DFT results

Task: estimate the r2SCAN result for a neutral K monovacancy in AsHgK in P63/mmc (24-atom cell, from the pure elements).
Answer: defect formation enthalpy ΔHf 2.48 eV